Relaxed structures from a DFT study of W(CH3)6 adsorbed on Si-terminated tetragonal WSi2(112) precovered with 18.5 W per nm²

They can include metastable forms and reference structures, such as a clean host or a free molecule. Learned potentials proposed many of the starting structures, and made any amorphous part.

A slab (C6H18Si60W48, net moment 0.6 μB), relaxed in rev-vdW-DF2 with the first 48 atoms held:
132
Lattice="12.8777 0 0 -3.2607 9.6582 0 0 0 30" pbc="T T F"
Si 3.079 3.092 6
Si 9.518 3.092 6
Si -0.154 6.311 6
Si 6.285 6.311 6
Si 3.051 9.531 6
Si 9.49 9.531 6
Si 5.51 2.3 6.67
Si 11.949 2.3 6.67
Si 2.276 5.519 6.67
Si 8.715 5.519 6.67
Si -0.957 8.739 6.67
Si 5.482 8.739 6.67
W 1.479 1.485 7.321
W 7.918 1.485 7.321
W 4.685 4.705 7.321
W 11.124 4.705 7.321
W 1.451 7.924 7.321
W 7.89 7.924 7.321
Si 3.887 0.671 7.973
Si 10.326 0.671 7.973
Si 0.654 3.89 7.973
Si 7.093 3.89 7.973
Si 3.86 7.109 7.973
Si 10.299 7.109 7.973
Si 3.085 3.098 8.643
Si 9.524 3.098 8.643
Si -0.148 6.317 8.643
Si 6.29 6.317 8.643
Si 3.057 9.537 8.643
Si 9.496 9.537 8.643
W 5.493 2.283 9.294
W 11.932 2.283 9.294
W 2.26 5.503 9.294
W 8.699 5.503 9.294
W -0.973 8.722 9.294
W 5.465 8.722 9.294
Si 1.462 1.468 9.946
Si 7.901 1.468 9.946
Si 4.668 4.688 9.946
Si 11.107 4.688 9.946
Si 1.435 7.907 9.946
Si 7.874 7.907 9.946
Si 3.893 0.676 10.616
Si 10.332 0.676 10.616
Si 0.66 3.896 10.616
Si 7.099 3.896 10.616
Si 3.866 7.115 10.616
Si 10.304 7.115 10.616
W 3.07 3.083 11.299
W 9.509 3.082 11.272
W -0.154 6.308 11.307
W 6.265 6.306 11.279
W 3.052 9.517 11.297
W 9.477 9.532 11.303
Si 5.499 2.281 11.912
Si 8.707 5.523 11.866
Si -0.971 8.731 11.948
Si 5.446 8.698 11.949
Si 11.916 2.276 11.957
Si 2.251 5.485 11.963
Si 11.107 4.704 12.543
Si 1.461 1.491 12.611
Si 7.924 1.458 12.602
Si 4.679 4.687 12.604
Si 1.457 7.924 12.586
Si 7.871 7.915 12.573
W 3.924 0.668 13.214
W 7.114 3.93 13.167
W 10.295 7.151 13.219
W 10.317 0.681 13.266
W 0.654 3.903 13.277
W 3.85 7.08 13.273
Si 9.474 3.038 13.944
Si 3.059 3.098 13.946
Si -0.135 6.276 13.922
Si 9.441 9.532 13.944
Si 6.229 6.284 13.981
Si 3.08 9.492 13.972
Si 8.661 5.642 14.372
Si 5.788 2.321 14.522
Si 5.426 8.611 14.631
Si 11.851 2.359 14.716
Si -0.91 8.882 14.659
Si 2.209 5.41 14.782
W 10.956 4.76 15.094
W 1.385 1.573 15.209
W 7.833 7.864 15.198
W 1.463 8.009 15.188
W 7.992 1.319 15.332
W 4.818 4.59 15.255
W 3.897 1.538 15.951
W 7.865 3.874 16.006
W 10.489 0.612 16.058
W 0.42 4.04 16.234
W 3.802 6.882 16.23
W -0.924 6.901 16.316
W -2.857 8.946 16.449
W 6.55 6.113 16.728
W 2.963 9.588 16.726
W 9.235 6.195 16.761
W 10.32 3.048 16.87
W 2.884 3.93 16.958
W 5.94 2.57 17.143
W 5.413 8.589 17.112
W -0.297 1.68 17.288
W 1.439 6.282 17.265
W -0.316 9.222 17.272
H 3.239 2.526 18.423
H 4.069 0.571 18.705
H 5.71 1.589 18.96
H 5.306 3.456 19.062
C 2.869 3.116 19.328
H 2.323 0.432 19.429
H 1.774 3.081 19.415
H 3.244 4.16 19.389
C 3.418 0.307 19.594
C 5.612 2.524 19.608
H 0.401 8.98 20.013
H 6.593 2.705 20.065
W 3.892 2.024 20.939
H 2.631 4.328 21.773
H 1.539 2.928 21.874
C 2.573 3.267 22.068
H -0.799 9.641 22.108
H 6.303 1.804 22.208
H 5.825 3.513 22.154
C 5.45 2.492 22.341
H 0.943 9.344 22.29
C 3.423 0.466 22.352
H 2.767 3.185 23.148
H 3.384 0.831 23.389
H 5.105 2.424 23.384

A slab (C6H18Si60W48), relaxed in rev-vdW-DF2 with the first 48 atoms held:
132
Lattice="12.8777 0 0 -3.2607 9.6582 0 0 0 30" pbc="T T F"
Si 3.079 3.092 6
Si 9.518 3.092 6
Si -0.154 6.311 6
Si 6.285 6.311 6
Si 3.051 9.531 6
Si 9.49 9.531 6
Si 5.51 2.3 6.67
Si 11.949 2.3 6.67
Si 2.276 5.519 6.67
Si 8.715 5.519 6.67
Si -0.957 8.739 6.67
Si 5.482 8.739 6.67
W 1.479 1.485 7.321
W 7.918 1.485 7.321
W 4.685 4.705 7.321
W 11.124 4.705 7.321
W 1.451 7.924 7.321
W 7.89 7.924 7.321
Si 3.887 0.671 7.973
Si 10.326 0.671 7.973
Si 0.654 3.89 7.973
Si 7.093 3.89 7.973
Si 3.86 7.109 7.973
Si 10.299 7.109 7.973
Si 3.085 3.098 8.643
Si 9.524 3.098 8.643
Si -0.148 6.317 8.643
Si 6.29 6.317 8.643
Si 3.057 9.537 8.643
Si 9.496 9.537 8.643
W 5.493 2.283 9.294
W 11.932 2.283 9.294
W 2.26 5.503 9.294
W 8.699 5.503 9.294
W -0.973 8.722 9.294
W 5.465 8.722 9.294
Si 1.462 1.468 9.946
Si 7.901 1.468 9.946
Si 4.668 4.688 9.946
Si 11.107 4.688 9.946
Si 1.435 7.907 9.946
Si 7.874 7.907 9.946
Si 3.893 0.676 10.616
Si 10.332 0.676 10.616
Si 0.66 3.896 10.616
Si 7.099 3.896 10.616
Si 3.866 7.115 10.616
Si 10.304 7.115 10.616
W 3.069 3.082 11.3
W 9.512 3.077 11.269
W -0.154 6.305 11.294
W 6.264 6.311 11.277
W 3.051 9.522 11.304
W 9.474 9.535 11.308
Si 5.497 2.286 11.902
Si 8.71 5.529 11.859
Si 11.915 2.271 11.963
Si 2.25 5.483 11.976
Si -0.973 8.728 11.957
Si 5.441 8.698 11.958
Si 11.112 4.695 12.526
Si 1.461 1.486 12.621
Si 7.917 1.458 12.614
Si 4.676 4.697 12.596
Si 1.459 7.925 12.596
Si 7.874 7.914 12.571
W 7.111 3.945 13.144
W 3.909 0.675 13.203
W 10.3 7.146 13.206
W 10.316 0.674 13.284
W 0.657 3.885 13.283
W 3.854 7.087 13.276
Si 9.467 3.004 13.936
Si 3.065 3.101 13.949
Si -0.097 6.267 13.877
Si 9.454 9.527 13.948
Si 6.212 6.287 13.984
Si 3.077 9.504 14.046
Si 8.67 5.679 14.341
Si 5.776 2.331 14.462
Si 5.402 8.638 14.635
Si 11.86 2.35 14.738
Si -0.87 8.926 14.742
Si 2.175 5.381 14.863
W 10.989 4.727 15.046
W 7.82 7.893 15.2
W 1.483 7.995 15.194
W 1.395 1.588 15.251
W 4.789 4.567 15.265
W 7.946 1.321 15.412
W 3.942 1.372 15.897
W 8.034 3.946 15.959
W 10.474 0.629 16.094
W -1.011 6.851 16.177
W 0.424 4.026 16.309
W 3.778 6.885 16.258
W -2.873 9.024 16.457
W 6.567 6.11 16.699
W 9.23 6.253 16.753
W 10.396 3.094 16.906
W 2.951 3.755 16.979
W 2.897 9.584 16.972
W 5.959 2.791 17.055
W 5.452 8.544 17.095
W 1.318 6.437 17.318
W -0.336 1.686 17.383
W -0.131 9.025 17.429
H -1.643 9.464 18.607
W 4.314 1.573 18.747
H 2.879 4.569 18.73
H 3.606 9.292 18.726
H 1.642 1.45 19.125
C 0.495 7.574 19.148
C 2.319 0.565 19.184
C 6.12 3.237 19.159
C 3.149 3.528 19.241
H 5.97 4.332 19.228
C 6.055 0.297 19.328
H 7.186 3.008 19.343
H 0.979 6.521 19.273
H -0.508 7.372 19.556
H 6.776 0.945 19.848
H 2.205 3.311 19.765
H 1.078 8.137 19.887
H 5.571 2.806 20.027
H 3.851 3.956 19.97
H 2.488 9.172 20.037
H 2.289 0.176 20.21
C 4.165 1.449 21.022
H 4.089 0.386 21.301
H 3.266 1.953 21.409
H 5.031 1.848 21.579

A slab (C6H18Si60W48, net moment 0.6 μB), relaxed in rev-vdW-DF2 with the first 48 atoms held:
132
Lattice="12.8777 0 0 -3.2607 9.6582 0 0 0 30" pbc="T T F"
Si 3.079 3.092 6
Si 9.518 3.092 6
Si -0.154 6.311 6
Si 6.285 6.311 6
Si 3.051 9.531 6
Si 9.49 9.531 6
Si 5.51 2.3 6.67
Si 11.949 2.3 6.67
Si 2.276 5.519 6.67
Si 8.715 5.519 6.67
Si -0.957 8.739 6.67
Si 5.482 8.739 6.67
W 1.479 1.485 7.321
W 7.918 1.485 7.321
W 4.685 4.705 7.321
W 11.124 4.705 7.321
W 1.451 7.924 7.321
W 7.89 7.924 7.321
Si 3.887 0.671 7.973
Si 10.326 0.671 7.973
Si 0.654 3.89 7.973
Si 7.093 3.89 7.973
Si 3.86 7.109 7.973
Si 10.299 7.109 7.973
Si 3.085 3.098 8.643
Si 9.524 3.098 8.643
Si -0.148 6.317 8.643
Si 6.29 6.317 8.643
Si 3.057 9.537 8.643
Si 9.496 9.537 8.643
W 5.493 2.283 9.294
W 11.932 2.283 9.294
W 2.26 5.503 9.294
W 8.699 5.503 9.294
W -0.973 8.722 9.294
W 5.465 8.722 9.294
Si 1.462 1.468 9.946
Si 7.901 1.468 9.946
Si 4.668 4.688 9.946
Si 11.107 4.688 9.946
Si 1.435 7.907 9.946
Si 7.874 7.907 9.946
Si 3.893 0.676 10.616
Si 10.332 0.676 10.616
Si 0.66 3.896 10.616
Si 7.099 3.896 10.616
Si 3.866 7.115 10.616
Si 10.304 7.115 10.616
W 3.07 3.083 11.299
W 9.509 3.081 11.272
W -0.153 6.308 11.307
W 6.265 6.305 11.279
W 3.052 9.517 11.297
W 9.477 9.532 11.303
Si 5.499 2.281 11.912
Si 8.706 5.523 11.866
Si -0.971 8.731 11.948
Si 5.446 8.698 11.949
Si 11.916 2.276 11.957
Si 2.251 5.485 11.963
Si 11.107 4.704 12.543
Si 1.461 1.49 12.611
Si 7.924 1.458 12.603
Si 4.679 4.687 12.604
Si 1.457 7.924 12.587
Si 7.871 7.914 12.573
W 3.925 0.667 13.214
W 7.113 3.93 13.167
W 10.296 7.15 13.218
W 10.317 0.681 13.267
W 0.654 3.903 13.277
W 3.851 7.08 13.272
Si 9.474 3.039 13.944
Si 3.059 3.099 13.945
Si -0.135 6.276 13.921
Si 9.44 9.531 13.944
Si 6.228 6.283 13.982
Si 3.08 9.492 13.972
Si 8.662 5.641 14.371
Si 5.788 2.321 14.523
Si 5.425 8.611 14.631
Si 11.851 2.359 14.715
Si -0.91 8.882 14.656
Si 2.208 5.408 14.784
W 10.958 4.76 15.095
W 1.385 1.573 15.208
W 7.833 7.862 15.2
W 1.463 8.009 15.189
W 7.992 1.321 15.333
W 4.816 4.59 15.255
W 3.895 1.544 15.95
W 7.864 3.876 16.007
W 10.49 0.61 16.057
W 0.419 4.039 16.236
W 3.798 6.884 16.229
W -0.918 6.902 16.317
W -2.854 8.945 16.448
W 6.545 6.113 16.73
W 2.964 9.592 16.724
W 9.234 6.192 16.759
W 10.319 3.046 16.868
W 2.886 3.929 16.963
W 5.94 2.573 17.146
W 5.415 8.586 17.111
W -0.297 1.679 17.288
W 1.438 6.27 17.27
W -0.317 9.224 17.27
H 3.246 2.532 18.428
H 4.062 0.584 18.697
H 5.716 1.584 18.965
H 5.316 3.451 19.078
C 2.876 3.119 19.333
H 2.321 0.425 19.431
H 1.78 3.093 19.418
H 3.26 4.158 19.403
C 3.419 0.304 19.586
C 5.616 2.514 19.619
H 0.411 8.976 19.997
H 6.596 2.689 20.08
W 3.891 2.012 20.943
H 2.628 4.31 21.787
H 1.534 2.911 21.87
C 2.567 3.247 22.074
H -0.792 9.608 22.095
H 6.296 1.787 22.223
H 5.818 3.496 22.171
C 3.424 0.442 22.343
H 0.952 9.329 22.28
C 5.442 2.474 22.354
H 2.754 3.155 23.154
H 3.379 0.801 23.383
H 5.092 2.403 23.395

A slab (C6H18Si60W48), relaxed in rev-vdW-DF2 with the first 48 atoms held:
132
Lattice="12.8777 0 0 -3.2607 9.6582 0 0 0 30" pbc="T T F"
Si 3.079 3.092 6
Si 9.518 3.092 6
Si -0.154 6.311 6
Si 6.285 6.311 6
Si 3.051 9.531 6
Si 9.49 9.531 6
Si 5.51 2.3 6.67
Si 11.949 2.3 6.67
Si 2.276 5.519 6.67
Si 8.715 5.519 6.67
Si -0.957 8.739 6.67
Si 5.482 8.739 6.67
W 1.479 1.485 7.321
W 7.918 1.485 7.321
W 4.685 4.705 7.321
W 11.124 4.705 7.321
W 1.451 7.924 7.321
W 7.89 7.924 7.321
Si 3.887 0.671 7.973
Si 10.326 0.671 7.973
Si 0.654 3.89 7.973
Si 7.093 3.89 7.973
Si 3.86 7.109 7.973
Si 10.299 7.109 7.973
Si 3.085 3.098 8.643
Si 9.524 3.098 8.643
Si -0.148 6.317 8.643
Si 6.29 6.317 8.643
Si 3.057 9.537 8.643
Si 9.496 9.537 8.643
W 5.493 2.283 9.294
W 11.932 2.283 9.294
W 2.26 5.503 9.294
W 8.699 5.503 9.294
W -0.973 8.722 9.294
W 5.465 8.722 9.294
Si 1.462 1.468 9.946
Si 7.901 1.468 9.946
Si 4.668 4.688 9.946
Si 11.107 4.688 9.946
Si 1.435 7.907 9.946
Si 7.874 7.907 9.946
Si 3.893 0.676 10.616
Si 10.332 0.676 10.616
Si 0.66 3.896 10.616
Si 7.099 3.896 10.616
Si 3.866 7.115 10.616
Si 10.304 7.115 10.616
W 3.072 3.084 11.299
W 9.51 3.076 11.274
W -0.154 6.304 11.309
W 6.264 6.311 11.275
W 3.054 9.516 11.316
W 9.474 9.535 11.3
Si 5.503 2.292 11.903
Si 8.714 5.532 11.864
Si -0.969 8.729 11.936
Si 11.907 2.276 11.966
Si 2.247 5.478 11.977
Si 5.445 8.697 11.955
Si 11.102 4.702 12.544
Si 1.452 1.495 12.607
Si 7.92 1.458 12.617
Si 4.682 4.691 12.598
Si 1.461 7.918 12.6
Si 7.878 7.912 12.575
W 7.114 3.953 13.144
W 3.936 0.662 13.188
W 10.302 7.16 13.218
W 10.302 0.673 13.288
W 0.652 3.889 13.289
W 3.849 7.073 13.295
Si 9.473 3.022 13.933
Si 3.084 3.106 13.944
Si -0.119 6.254 13.912
Si 9.412 9.553 13.924
Si 6.245 6.295 13.961
Si 3.089 9.488 14.03
Si 8.676 5.634 14.373
Si 5.871 2.344 14.526
Si 5.441 8.616 14.629
Si -0.912 8.899 14.596
Si 11.831 2.321 14.765
Si 2.195 5.423 14.834
W 10.952 4.703 15.088
W 1.404 1.589 15.209
W 4.857 4.619 15.247
W 7.832 7.853 15.215
W 1.453 8.014 15.215
W 8.045 1.288 15.428
W 3.949 1.427 15.852
W 7.919 3.847 15.99
W 10.555 0.586 16.171
W 0.38 4.06 16.229
W -0.982 6.891 16.212
W 3.771 6.881 16.233
W -2.83 9.003 16.369
W 6.535 6.071 16.728
W 9.219 6.211 16.763
W 2.939 9.549 16.815
W 10.339 3.046 16.926
W 2.973 3.71 16.915
W 5.888 2.586 17.064
W 5.462 8.506 17.094
W -0.265 9.142 17.165
W 1.305 6.151 17.443
W -0.02 1.735 17.505
H 11.154 4.177 18.609
H 11.321 2.324 18.771
H 2.614 6.763 18.9
H 0.189 6.904 18.939
C 3.412 3.187 18.997
H 3.59 2.11 19.131
C -1.108 3.362 19.08
W 1.114 3.997 19.089
H -1.154 5.83 19.228
H 4.318 3.753 19.294
H 1.82 0.872 19.438
C -0.074 5.876 19.421
C 0.911 1.497 19.465
C 2.458 5.829 19.547
H 3.499 5.509 19.664
H 2.774 3.44 19.945
H 0.102 0.93 19.968
H 11.427 3.317 20.131
H 1.116 2.268 20.266
H 0.095 6.15 20.472
H 2.103 6.266 20.489
C 1.018 3.987 21.378
H -0.017 3.754 21.685
H 1.266 4.974 21.794
H 1.665 3.263 21.906

A slab (C6H18Si60W48, net moment 0.5 μB), relaxed in rev-vdW-DF2 with the first 48 atoms held:
132
Lattice="12.8777 0 0 -3.2607 9.6582 0 0 0 30" pbc="T T F"
Si 3.079 3.092 6
Si 9.518 3.092 6
Si -0.154 6.311 6
Si 6.285 6.311 6
Si 3.051 9.531 6
Si 9.49 9.531 6
Si 5.51 2.3 6.67
Si 11.949 2.3 6.67
Si 2.276 5.519 6.67
Si 8.715 5.519 6.67
Si -0.957 8.739 6.67
Si 5.482 8.739 6.67
W 1.479 1.485 7.321
W 7.918 1.485 7.321
W 4.685 4.705 7.321
W 11.124 4.705 7.321
W 1.451 7.924 7.321
W 7.89 7.924 7.321
Si 3.887 0.671 7.973
Si 10.326 0.671 7.973
Si 0.654 3.89 7.973
Si 7.093 3.89 7.973
Si 3.86 7.109 7.973
Si 10.299 7.109 7.973
Si 3.085 3.098 8.643
Si 9.524 3.098 8.643
Si -0.148 6.317 8.643
Si 6.29 6.317 8.643
Si 3.057 9.537 8.643
Si 9.496 9.537 8.643
W 5.493 2.283 9.294
W 11.932 2.283 9.294
W 2.26 5.503 9.294
W 8.699 5.503 9.294
W -0.973 8.722 9.294
W 5.465 8.722 9.294
Si 1.462 1.468 9.946
Si 7.901 1.468 9.946
Si 4.668 4.688 9.946
Si 11.107 4.688 9.946
Si 1.435 7.907 9.946
Si 7.874 7.907 9.946
Si 3.893 0.676 10.616
Si 10.332 0.676 10.616
Si 0.66 3.896 10.616
Si 7.099 3.896 10.616
Si 3.866 7.115 10.616
Si 10.304 7.115 10.616
W 3.07 3.077 11.3
W 9.507 3.082 11.27
W -0.154 6.306 11.303
W 6.263 6.309 11.28
W 3.053 9.517 11.302
W 9.48 9.532 11.307
Si 5.497 2.285 11.905
Si 8.707 5.528 11.866
Si 11.913 2.275 11.961
Si 2.249 5.477 11.965
Si -0.971 8.732 11.951
Si 5.449 8.701 11.951
Si 11.107 4.704 12.536
Si 1.461 1.489 12.621
Si 7.924 1.46 12.602
Si 4.676 4.687 12.602
Si 1.458 7.922 12.574
Si 7.87 7.917 12.575
W 3.927 0.672 13.222
W 7.108 3.94 13.162
W 10.299 7.159 13.221
W 10.311 0.68 13.274
W 0.653 3.893 13.277
W 3.85 7.076 13.277
Si 9.47 3.036 13.935
Si -0.134 6.267 13.92
Si 9.431 9.544 13.937
Si 3.067 3.087 13.961
Si 6.231 6.29 13.98
Si 3.089 9.492 13.983
Si 8.668 5.663 14.366
Si 5.786 2.306 14.501
Si 11.83 2.348 14.736
Si 5.427 8.61 14.652
Si -0.878 8.879 14.687
Si 2.215 5.402 14.778
W 10.961 4.749 15.073
W 1.385 1.585 15.235
W 7.84 7.884 15.202
W 1.499 7.958 15.163
W 7.985 1.324 15.343
W 4.842 4.565 15.262
W 3.93 1.416 15.953
W 7.877 3.898 15.974
W 10.471 0.61 16.103
W 0.413 4.007 16.238
W 3.844 6.858 16.245
W -0.979 6.873 16.293
W -2.851 9.07 16.419
W 6.552 6.142 16.739
W 9.21 6.205 16.763
W 2.91 9.59 16.754
W 10.323 3.067 16.873
W 2.88 3.948 16.924
W 5.894 2.661 17.042
W 5.359 8.654 17.134
W 1.465 6.4 17.23
W -0.231 9.102 17.304
W -0.347 1.759 17.432
H 2.62 2.446 18.367
H 2.065 0.492 18.717
H 0.302 0.846 19.245
H 0.471 2.747 19.165
H 3.853 0.342 19.34
C 2.959 3.032 19.273
H 4.062 3.065 19.334
H 2.51 4.044 19.36
C 2.769 0.205 19.561
C 0.324 1.83 19.802
H -0.739 8.866 19.958
H -0.615 1.937 20.361
W 2.231 1.815 20.973
H 4.387 3.34 21.66
H 2.942 4.371 21.709
H 4.177 0.135 21.937
C 3.327 3.37 21.969
C 3.176 0.425 22.301
H 0.166 2.967 22.343
H -0.693 9.162 22.346
H 0.066 1.202 22.512
C 0.765 2.057 22.521
H 3.282 3.252 23.062
H 3.271 0.825 23.322
H 1.224 2.126 23.519
